- Ga2CS (P3m1): LDA (remark: without LO-TO splitting) highest Γ-point phonon frequency 641 cm^-1
- TiSiC2 (R3m), +0.75% isotropic strain within the (0001) plane: PET-OMat-S+D3(BJ) (machine-learned potential) (remark: without LO-TO splitting) highest Γ-point phonon frequency 751 cm^-1